DFT results

* monoclinic yttrium copper selenide YCuSe$_{2}$ [P2$_{1}$/c]: HSE06 hybrid DFT computed widest gap near the Fermi level 1.786 eV, computed gap between filled and empty levels 1.786 eV
* trigonal Ti$_{2}$Sn$_{2}$SSe$_{7}$ [P3m1]: HSEsol computed widest gap near the Fermi level 0.526 eV, computed gap between filled and empty levels 0.526 eV
* SrMg3SnN4 [Cm], neutral N vacancy (site 3 of 4), 27-atom cell: DFT (PBEsol) computed widest gap near the Fermi level 0.850 eV, computed gap between filled and empty levels 0.000 eV
* cubic Li-Hf-Pt-Al compound LiHfPtAl [F-43m]: DFT-LDA computed widest gap near the Fermi level 1.522 eV, computed gap between filled and empty levels 1.522 eV